Computed values

Calculations on InSiS3 [P-31m] (+1% biaxial strain in the (0001) plane) with DD-r2SCANH yield a calculated direct band gap of 3.291 eV.
Calculations on AsGaIn5P5 [No. 156] (-1% biaxial strain in the (11-20) plane) with LDA (remark: doubtful: the gap is so narrow that the bands may be crossed or inverted) yield a calculated direct band gap of 0.126 eV.